Simulation summary

We ran DFT-HSE06 on a nearest-neighbor F_O–Fe_Ga pair in β-Ga2O3 (C2/m) (most stable geometry for each charge state) (remark: the supercell may bias an open shell's anisotropy; not checked against measurements) and found that its lowest diagonal component of the elastic dipole tensor in its principal axes, for charge state +1 and a Fermi level at the valence band edge (positive if it swells the crystal) is 2.1 eV, its intermediate principal double-force moment of the defect (elastic dipole, positive = expansive), charge +1, Fermi level at the top of the valence band is 4.1 eV and its largest elastic dipole eigenvalue at charge +1, Fermi energy at the valence-band maximum (positive if the lattice expands) is 5.2 eV.
When a nearest-neighbor Ge_Al–Ge_Al pair in α-Al2O3 (most stable geometry for each charge state) is calculated with DFT-r2SCAN (remark: not checked against measurements), the lowest eigenvalue of the elastic dipole tensor in charge state 0 (positive for lattice expansion) is 16.5 eV, the intermediate principal elastic dipole component, charge 0 (sign convention: positive = expansive) is 23.2 eV and the highest principal component of the elastic dipole tensor, P_max (charge state 0, positive for expansion of the host) is 23.2 eV.
When a nearest-neighbor Ge_Al–Ti_Al pair in wurtzite AlN (most stable geometry for each charge state) is calculated with DD-r2SCAN (remark: not checked against measurements), the lowest diagonal component of the elastic dipole tensor in its principal axes, for charge state +1 and a Fermi level at the valence band edge (positive if it swells the crystal) is 4.2 eV, the intermediate principal double-force moment of the defect (elastic dipole, positive = expansive), charge +1, Fermi level at the top of the valence band is 6.2 eV and the largest elastic dipole eigenvalue at charge +1, Fermi energy at the valence-band maximum (positive if the lattice expands) is 10.5 eV.
When a nearest-neighbor Si_Hf–Ti_Hf pair in o-HfO2 (Pca21) (most stable geometry for each charge state) is calculated with DD-r2SCAN (remark: not checked against measurements), the lowest eigenvalue of the elastic dipole tensor in charge state 0 (positive for lattice expansion) is -19.8 eV, the intermediate principal elastic dipole component, charge 0 (sign convention: positive = expansive) is -13.0 eV and the highest principal component of the elastic dipole tensor, P_max (charge state 0, positive for expansion of the host) is 7.8 eV.
We ran DD-r2SCAN on Si on C's site next to vanadium (V, which isn't a vacancy) on Si's site in 4H-SiC (P63mc) (in its lowest form at each charge) (remark: not checked against measurements) and found that its lowest diagonal component of the elastic dipole tensor in its principal axes, for charge state +1 and a Fermi level at the valence band edge (positive if it swells the crystal) is 7.5 eV, its intermediate principal double-force moment of the defect (elastic dipole, positive = expansive), charge +1, Fermi level at the top of the valence band is 29.3 eV and its largest elastic dipole eigenvalue at charge +1, Fermi energy at the valence-band maximum (positive if the lattice expands) is 29.3 eV.